Computed values

BeZnGe$_2$Sb$_4$ in I-42m, tetragonal by HSE06 hybrid DFT => volume per atom 27 Å³/atom
K6CdTe4 in P63mc by at 0 K, r²SCAN+rVV10 => largest component of the clamped Pockels tensor 4.55 pm/V, maximum n³r (clamped) 37.1 pm/V, n³r^S/ε in the optimum orientation (ε ∥ applied field) 4.78 pm/V